Within r2SCAN meta-GGA, (10-11) cleavage of Al<sub>2</sub>O<sub>3</sub> [R-3c] (corundum-type structure, cut between atomic planes 0.44 Å apart, with O outermost on both sides) is found to have a bonds cut per unit area of the cleavage plane of 27.8 per nm² and an elastic stiffness C′_33 (x′_3 along the plane normal) of 515 GPa.